## α-Al2O3, nearest-neighbor Ge_Al–Y_Al pair, charge 0, spin 1/2, about C3 symmetry, nucleus: O with 3 Al at 1.84 to 1.96 Å and 1 Ge at 1.98 Å, 1.98 Å from the atom with the most spin, mean of 3 alike
hybrid DFT (HSE06) results
remark: this charge is never the stable one
¹⁷O A-tensor eigenvalue of smallest magnitude: -110 MHz
oxygen-17 hyperfine interaction tensor eigenvalue with the middle absolute value: -110 MHz
largest-magnitude principal value of the ¹⁷O hyperfine tensor: -166 MHz
core correction A1c to the ¹⁷O Fermi-contact hyperfine coupling: 13.6 MHz

## monoclinic HfO2 (space group P21/c), nearest-neighbor Si_Hf–Cu_i pair, charge 0, spin 1/2, about C1 symmetry, nucleus: O with 1 Si at 1.64 Å and 2 Hf at 2.08 to 2.19 Å, 3.1 Å from the atom with the most spin
hybrid DFT (HSE06) results
¹⁷O A-tensor eigenvalue of smallest magnitude: -32.0 MHz
oxygen-17 hyperfine interaction tensor eigenvalue with the middle absolute value: -33.1 MHz
largest-magnitude principal value of the ¹⁷O hyperfine tensor: -49.1 MHz
core correction A1c to the ¹⁷O Fermi-contact hyperfine coupling: 3.33 MHz

## HfSiO4 (space group I41/amd), P on Si's site next to Y on Hf's site, charge +1, spin 1/2, about Cs symmetry, nucleus: O with 1 Si at 1.69 Å, 1 Hf at 2.25 Å and 1 Y at 2.48 Å, with the most spin
hybrid DFT (HSE06) results
¹⁷O A-tensor eigenvalue of smallest magnitude: 63.9 MHz
oxygen-17 hyperfine interaction tensor eigenvalue with the middle absolute value: 64.6 MHz
largest-magnitude principal value of the ¹⁷O hyperfine tensor: -263 MHz
core correction A1c to the ¹⁷O Fermi-contact hyperfine coupling: 91.6 MHz

## monoclinic ZrO2, nearest-neighbor Ge_Zr–Ge_Zr pair, charge -1, spin 1/2, about C1 symmetry, nucleus: O with 3 Zr at 2.13 to 2.24 Å and 1 Ge at 2.41 Å, 2.41 Å from the atom with the most spin
hybrid DFT (HSE06) results
remark: this charge is never the stable one
¹⁷O A-tensor eigenvalue of smallest magnitude: -38.0 MHz
oxygen-17 hyperfine interaction tensor eigenvalue with the middle absolute value: -38.1 MHz
largest-magnitude principal value of the ¹⁷O hyperfine tensor: -74.6 MHz
core correction A1c to the ¹⁷O Fermi-contact hyperfine coupling: 9.63 MHz

## monoclinic InGaZnO4 (space group P2/m), point defect Ir_Ga, Ga and Zn ordered in rows, charge 0, spin 1, about Cs symmetry, nucleus: O with 1 Ga at 1.86 Å, 1 Zn at 1.99 Å and 1 Ir at 2.02 Å, 2.02 Å from the atom with the most spin, mean of 2 alike
hybrid DFT (HSE06) results
¹⁷O A-tensor eigenvalue of smallest magnitude: -13.0 MHz
oxygen-17 hyperfine interaction tensor eigenvalue with the middle absolute value: -25.5 MHz
largest-magnitude principal value of the ¹⁷O hyperfine tensor: -29.1 MHz
core correction A1c to the ¹⁷O Fermi-contact hyperfine coupling: 6.38 MHz

## HfZrO4 (space group Pc), nearest-neighbor Ti_Hf–H_i pair, polar orthorhombic phase, Hf and Zr in alternate (001) planes, charge -3, spin 1, about C1 symmetry, nucleus: O with 1 Hf at 2.00 Å, 1 Zr at 2.08 Å and 1 Ti at 2.22 Å, 2.22 Å from the atom with the most spin
hybrid DFT (HSE06) results
¹⁷O A-tensor eigenvalue of smallest magnitude: 0.23 MHz
oxygen-17 hyperfine interaction tensor eigenvalue with the middle absolute value: 1.68 MHz
largest-magnitude principal value of the ¹⁷O hyperfine tensor: 2.64 MHz
core correction A1c to the ¹⁷O Fermi-contact hyperfine coupling: 0.24 MHz

## B1 MgO, nearest-neighbor B_Mg–Ti_Mg pair, charge -1, spin 1, about Cs symmetry, nucleus: O with 5 Mg at 1.96 to 2.07 Å, 3.68 Å from the atom with the most spin, mean of 2 alike
hybrid DFT (HSE06) results
¹⁷O A-tensor eigenvalue of smallest magnitude: -7.14 MHz
oxygen-17 hyperfine interaction tensor eigenvalue with the middle absolute value: -7.39 MHz
largest-magnitude principal value of the ¹⁷O hyperfine tensor: -12.5 MHz
core correction A1c to the ¹⁷O Fermi-contact hyperfine coupling: 1.17 MHz

## quartz (SiO2) (space group P3221), nearest-neighbor B_Si–Na_i pair, charge -1, spin 1/2, about C1 symmetry, nucleus: O with 2 Si at 1.61 to 1.71 Å, 1.71 Å from the atom with the most spin
hybrid DFT (HSE06) results
remark: this charge is never the stable one
¹⁷O A-tensor eigenvalue of smallest magnitude: -95.3 MHz
oxygen-17 hyperfine interaction tensor eigenvalue with the middle absolute value: -97.8 MHz
largest-magnitude principal value of the ¹⁷O hyperfine tensor: -165 MHz
core correction A1c to the ¹⁷O Fermi-contact hyperfine coupling: 16.5 MHz

## beta-Ga2O3 (space group C2/m), Li on Ga's site next to Si on Ga's site, charge +1, spin 1, on the Ga site with 4 O at a mean 1.84 Å and the Ga site with 4 O at a mean 1.84 Å, about C1 symmetry, nucleus: O with 1 Li at 1.97 Å and 2 Ga at 2.00 to 2.03 Å, with the most spin
hybrid DFT (HSE06) results
¹⁷O A-tensor eigenvalue of smallest magnitude: 42.1 MHz
oxygen-17 hyperfine interaction tensor eigenvalue with the middle absolute value: 43.6 MHz
largest-magnitude principal value of the ¹⁷O hyperfine tensor: -159 MHz
core correction A1c to the ¹⁷O Fermi-contact hyperfine coupling: 57.9 MHz